At the r²SCAN level, Mg5Rh4Zn (P4/mmm) shows an E<sub>form</sub> of -0.42 eV/atom.
At the r2SCAN+U level, CaPbMn2F8 (Cmmm) shows an E<sub>form</sub> of -3.12 eV/atom.
According to r²SCAN, LaPdGa6 (P4/mmm) has an E<sub>form</sub> of -0.58 eV/atom.
At the r²SCAN level, La<sub>7</sub>Pt<sub>2</sub>Ag (P4/mbm) shows an E<sub>form</sub> of -0.62 eV/atom.